DFT results

crystal  symmetry  system  method  remark  result
(101) Ba₃Y₂O₆ surface  No. 139  4.3 Å thin film  hybrid DFT (HSE06)  -  ionization potential 4.68 eV
(110) Y₅CuTe₄ surface  No. 87  13.4 Å thin film  DFT (PBEsol)  doubtful: the average over energy may be far from the value at the Fermi level itself, and can even change the other way  density of states within about 0.2 eV of the Fermi level 0.501 states/eV per atom